Computed values

Q: What does SevenNet-l3i5+D3(BJ) (machine-learned potential) give for CsRbHgO2 in No. 107?
A: The bulk modulus B is 24 GPa.

Task: estimate the PBEsol result for Rb2InBiIBr5 in No. 1.
Answer: bulk modulus B 14 GPa